Calculated properties

ωB97M-V/SMD//B3LYP-D4 predicts that the aqueous oxidation of the Si-H bond of Si(SiH3)F2-H (a cluster model of silicon) by ClO⁻ (3 further explicit waters, etchant at 1 mol/L, multistep oxidation) (remark: this method missed its lab check) has an electronic energy of the pre-reaction complex with respect to the separated reactants of -35.9 kJ/mol, an electronic energy change on forming the intermediate adduct from the isolated reactants of -85.4 kJ/mol, an electronic energy of the second transition state relative to the separated reactants (H-O forms, Si-H breaks and O-Cl breaks) of -22.8 kJ/mol and an E_elec(PC) rel. to isolated reactants of -497.7 kJ/mol.
r2SCAN+rVV10 predicts that wurtzite Zn0.67Mg0.33O doped with 4.17% Sr on the cation sites (stress-free, single Zn30Mg16Sr2O48 special quasirandom structure, collective polarization reversal through the hexagonal-BN-like intermediate) (remark: not checked against measurements) has an energy barrier for polarization reversal of 60.0 meV per formula unit, an end-point energy difference of the switching path (final minus initial) at fixed dopant arrangement of 0.9 meV per formula unit and a switched charge density along c divided by two (Ps) of 79.6 μC/cm².
LAK on r2SCAN geometries gives BP (F-43m) with Si on 3.12% of the P sites (1.3×10²¹ cm⁻³) (periodic array of neutral dopants, at the undoped r2SCAN lattice, no spin-orbit coupling) (remark: not checked against measurements) a rigid-band Fermi energy measured downward from the valence band edge of the dopant-free host at matched hole density of 0.360 eV and a DOS at the Fermi level in the rigid-band approximation (undoped host, same hole density) of 5.9e+21 per eV per cm³.
PBEsol + Landauer transport predicts that Ru at the coherent twin boundary of a Σ3 (111)[1-10] symmetric tilt bicrystal of fcc Rh (on Rh sites, solute coverage 5.33 atoms/nm²) (remark: the same calculation in r2SCAN missed its lab check on pure metals' clean boundaries; the solute hardly binds there; the solute's site lies off the boundary plane; may not be converged) has a ΔγGB (specific resistance change from the clean GB) of 0.0536 fΩ m², an area-normalized resistance of 0.131 fΩ m², an average reflection probability R of 22.4 % and a Landauer conductance per unit area of 1.706 ×10¹⁵ S/m².
r2SCAN on PBEsol geometries gives Ti randomly substituted for Cu in copper (No. 225) (c = 5.8/100 per lattice site) an approximate relative contribution of copper to the PDOS at EF of 73 % and an approximate relative contribution of titanium to the PDOS at EF of 27 %.
DD-PBE0 on HSE06 geometries gives a La-on-Zr substitution adjacent to a La-on-Zr substitution in zircon-type ZrSiO4 (charge +2, spin 2, about C2 symmetry, nucleus: Zr with 8 O at 2.05 to 2.30 Å, 2.11 Å from the atom with the most spin, mean of 2 alike) (remark: the defect's images may have set the spin's place; the isotropic part is numerically unsure by about 3 MHz; the isotropic part lacks core polarization) an isotropic ⁹¹Zr HFCC of 3.26 MHz.
HSE gives a Bi-on-Ta substitution in LiNbO3-type lithium metatantalate (remark: a further charge may be stable) an upper limit of the stable charge-state range of 0.00 e and a lowest stable charge state of -2 e.
GGA-PBEsol predicts that bulk diffusion of oxygen in bcc tantalum (remark: the same calculation in r2SCAN missed its lab check) has a migration barrier of interstitial O of 1.04 eV.
HSE06 on r2SCAN geometries gives an H atom (neighbours Ga at 1.59 Å (which has 3 O), Zn at 1.72 Å (4 O); nearest O at 2.29 and 2.48 Å) at an O vacancy with one H 4.0 Å away (charge 0; as H on metal; the missing O was bonded to 1 Ga and 3 Zn; the metals nearest to the vacant site are Zn at 1.6 Å, Zn at 1.7 Å, Zn at 1.8 Å, Zn at 3.5 Å and Zn at 3.5 Å) in amorphous 1:3:6 indium-gallium-zinc oxide (remark: a learned potential made the glass; this form is never the stable one in HSE06) a spin-up minus spin-down s-electron count in the atomic PAW sphere of 0.003 electrons.
RPBE//r2SCAN+rVV10 gives the reaction N(g) → N(surface) on initially bare Mo(211), after adsorbing 16.5 N per nm² (0.97 nm² cell) (remark: r2SCAN+rVV10 missed its lab check; a rebuilt layer, which a real surface needn't reach; its electronic state is in doubt; r2SCAN+rVV10's magnetism here may be an artefact) a cumulative average reaction energy up to this coverage, starting from zero of -5.83 eV.
rev-vdW-DF2 predicts that the band of the O-H stretch of hydrogen-bonded OH bonded to Mo (one mode per cell) at the reacting site before the step O-MoCl3(OH)* + H2O → O-MoCl2(OH)2* + HCl (earlier: MoCl5 binds at O-H and loses Cl as HCl, then H2O replaces the grafted group's Cl with OH, releasing HCl) on α-cristobalite SiO2(101) with 4.9 single silanols per nm² (1.6 nm² cell) has a bond length averaged over the stretching bonds of 1.013 Å.
r²SCAN gives a Ga atom (with a share of the trapped electrons; neighbours O at 1.88, 1.92 and 1.95 Å; nearest metal Ga at 2.49 Å; 4.66 Å from the defect) at interstitial H (charge -1; as a hydroxyl; nearest metals Ga at 2.4 Å, Ga at 2.5 Å, Ga at 2.6 Å, Ga at 2.6 Å and Ga at 2.9 Å) in amorphous gallium-zinc oxide (5:1 Ga:Zn) (remark: a learned potential made the glass; metals trap two of the electrons; includes a lasting rearrangement of the glass) an excess s-electron population in the atomic sphere over that of the same atom in the absence of the defect of 0.07.
r²SCAN gives H at an interstitial site adjacent to a missing Al atom in theta-aluminium oxide (No. 12) (charge -1, Cs symmetry, local vibrational mode: the only one, mainly a stretch of O-H) a single-mode anharmonic fundamental ν01 of 3451 1/cm, a first overtone ν02 (anharmonic) of 6711 1/cm, an anharmonic v = 0 → 1 transition wavenumber on deuteration (H → D) of 2549 1/cm, an anharmonic H/D frequency ratio of 1.354 and a relative frequency shift due to anharmonicity Δν_anh/ν_harm of -5.0 %.
r2SCAN+rVV10//rev-vdW-DF2 predicts that Ru(CO)4 adsorbed on Al-terminated RuAl(100) precovered with 13.0 H per nm² (1.07 nm² cell) (remark: the same calculation in rev-vdW-DF2 missed its lab check on clean surfaces; the layer rearranges into a higher form than its reference, and a lower one may exist; it may split as it lands) has an energy of adsorption (negative = exothermic) of -3.24 eV and a ΔE_ads relative to the clean surface (positive = weaker adsorption) of -0.10 eV.
BEEF-vdW on rev-vdW-DF2 geometries predicts that an ordered monolayer of C6H6O (R-OH → RO* + ½ H2, R = phenyl) on adsorbate-free Pt(111) surface (areal density 5 nm⁻², 2-molecule supercell) (remark: not checked against measurements) has a reaction energy per molecule relative to the uncoated surface and gas-phase molecules (negative = favorable) of 0.53 eV and a bare-surface work function Φ0 of 5.92 eV.
DLPNO-CCSD(T)/CBS//B3LYP-D4 plus ωB97M-V/SMD solvation predicts that silicon–chlorine bond cleavage by HF in aqueous media on a halogen-etched silicon surface modeled as a Si(SiH3)3–Cl cluster (3 additional explicit H₂O, etchant at 1 mol L⁻¹, associative reaction path) (remark: this method missed its lab check) has a ΔG at 25 °C from the separated reactants to the first transition state (Si–F bond formation with hydrogen transfer) of 39.0 kJ/mol, a relative Gibbs energy of the intermediate adduct (25 °C, separated reactants taken as zero) of 24.2 kJ/mol and a Gibbs free energy change from the separated reactants to the product complex at 25 °C of 9.7 kJ/mol.